Q: What does PBEsol give for an isolated Cu adatom on Mo(110) whose top layer contains Co at a fraction of 1/4 (remark: the added element's arrangement is assumed)?
A: The shortest distance to an Mo atom at the transition state of the lowest-barrier hop is 2.45 Å, the transition-state height above the clean surface's topmost atom, for the lowest-barrier hop is 2.00 Å, the Bader charge at the transition state of the lowest-barrier hop is -0.22 e and the unsigned Hirshfeld spin moment of the adatom in the transition state for the easiest hop is 0.00 Bohr magnetons.